ottemannite ditin trisulfide in Pnma, orthorhombic, V_Sn^× center, Wyckoff position 4c at (0.02, 0.25, 0.17), Sn-rich limit
functional: r2SCAN+rVV10
unrelaxed formation energy: 2.96 eV
change of net moment: 0.0 μB

(010) TiNi2Cu surface in Pmmn, orthorhombic, top layer half a plane of Ni, then TiCu
functional: DFT-r2SCAN
surface energy: 2.51 J/m2

aluminium nitride (AlN), (B_Al–V_Al) defect complex
functional: DFT-HSE06
remark: B_Al–v_Al can rearrange into a lower defect; v_Al can rearrange into a lower defect
binding energy (positive if they attract) (B_Al(0) + v_Al(+1) → B_Al–v_Al(+1)): 0.59 eV
binding energy (positive if they attract) (B_Al(0) + v_Al(0) → B_Al–v_Al(0)): 0.51 eV
binding energy (positive if they attract) (B_Al(0) + v_Al(-1) → B_Al–v_Al(-1)): 0.54 eV
binding energy (positive if they attract) (B_Al(0) + v_Al(-2) → B_Al–v_Al(-2)): 0.45 eV
binding energy (positive if they attract) (B_Al(0) + v_Al(-3) → B_Al–v_Al(-3)): 0.31 eV

InGa7O12 in P-1, interstitial H
functional: DFT-HSE06
transition level above valence band (+1/0): 3.91 eV
transition level below conduction band (+1/0): 0.03 eV

(001) MnIr2Te6 surface in C2/m, monoclinic, top layer half a plane of Mn, then Te
functional: DFT-r2SCAN
tensile surface stress averaged over directions: 0.1 N/m

(111) Gd4MgRh surface in F-43m, cubic, top layer 3 Gd, then Mg and, on the other side, top layer 3 Gd, then Mg3Rh
functional: DFT-r2SCAN
mean surface energy: 0.99 J/m²
mean tensile surface stress averaged over directions: 0.9 N/m

LaInGeS4 in P21, monoclinic, V_Ge center, at the allowed chemical potentials that minimize its formation energy
functional: r2SCAN+rVV10 with HSE06 band edges
formation energy with Fermi level at valence band top (charge -4): 6.93 eV

CaRh0.5Zr0.5O3 in Pnma, orthorhombic, random solid solution
functional: DFT-r2SCAN
volume: 12.1 Å³/atom